t-Hf0.5Zr0.5O2 (101) slab in vacuum (P42/nmc, 5 cation layers), Miller indices referred to a 3.6 × 3.6 × 5.2 Å cell, alternating Hf and Zr planes, 4 O replaced by NH per 45 Å² cell on each surface by r²SCAN+rVV10 (remark: not checked against measurements; sensitive to the arrangement of H) => magnitude of the difference between its faces' vacuum levels 0.03 eV